DFT results

Formula & Symmetry & Case & Theory & Remark & Result \\
\hline
CoF2(110) slab & - & 1.25 nm² supercell & r²SCAN+rVV10 & - & valence band edge of the slab, referenced to the vacuum level -5.92 eV; conduction band edge position of the slab vs. vacuum -4.93 eV \\
iodine transfer from adsorbed SiI2 to the Si-terminated (10-11) surface of hexagonal MoSi2 to form adsorbed SiI & - & - & harmonic transition-state theory on r²SCAN+rVV10//rev-vdW-DF2 & the same calculation in rev-vdW-DF2 missed its lab check on barriers; the surface itself rearranges & log10 kf(200 °C) in s⁻¹ 10.8; log10 kf(300 °C) in s⁻¹ 11.1; log10 kf(400 °C) in s⁻¹ 11.3; lg(k_rev/s⁻¹) at 300 °C, site-normalised, unit coverages 4.8 \\
elemental silicon & Fd-3m & palladium on the silicon site at the undissociated 60° dislocation, Burgers vector 1/2⟨110⟩, line along ⟨110⟩, glide plane (111), core structure: glide set, with a 5/7 ring and its core atoms paired along the line, one defect per 15.4 Å of line & r2SCAN & - & nearest-neighbor distance of Pd at the dislocation core, charge state 0 2.33 Å; net atomic charge of Pd at the dislocation core from Löwdin population analysis, charge state 0 0.36 e; distance from the dislocation core center to the most stable site, q = 0 2.6 Å; excess Voronoi volume of its most stable site in the clean dislocation core, for charge state 0 -0.3 % \\
reactant complex (RC) of the oxidative addition Mo(C6H6)(CO)2(g) + CH3OH(g) → MoH(C6H6)(CH3O)(CO)2(g) & - & spin multiplicity 1 & ωB97X-D3(BJ) & - & r_O–H (bond cleaved in the reaction) 0.96 Å; O-H Mayer bond order (bond broken by the reaction) 0.94; d(Mo–O) for the bond formed by the reaction 2.30 Å; MBO(Mo–O) for the bond formed during the reaction 0.26; d(Mo–H) for the bond formed by the reaction 2.70 Å; MBO(Mo–H) for the bond formed during the reaction 0.00 \\